Computed values

1. AgTaS3 (space group Cmcm): AM05 density of states within about 0.4 eV of the Fermi energy 0.072 states/eV per atom
2. ordered Zr0.5Ti0.5H (space group Pmmm), C_i⁰ defect, 32-atom supercell, referenced to the pure elements: DFT-PBEsol defect formation energy -0.6 eV
3. ordered W0.8Mo0.2 (space group Fmmm), (010) facet, film 6.7 angstroms in thickness: optB88-vdW (remark: doubtful: it includes the strain energy of another functional's geometry) surface energy per unit area 3.5 J/m^2
4. TiSnO4 (space group I-4m2), (100) surface, 5.8 Å film: HSE03 CBM depth below vacuum 3.9 eV